| Compound | Case | Theory | Remark | E_ads (negative for stable adsorption) [eV] |
|---|---|---|---|---|
| phenol adsorbed on α-cristobalite SiO2(101) with 4.9 single silanols per nm² | not dissociated, surface concentration 0.61E14 cm-2 | ωB97M-V//r2SCAN+rVV10 | the same calculation in r2SCAN+rVV10 missed its lab check | -0.88 |